Task: estimate the DFT (r2SCAN) result for CsCl-type YbCd.
Answer: CIE L* 75, a* value 3, color parameter b* 0.00 and C*ab 3